SCAN gives Li2CdGeS4 (Pmn21) a calculated min. direct gap of 2.74 eV. Experiment gives it an optical gap of 3.15 eV (powder, direct, diffuse reflectance).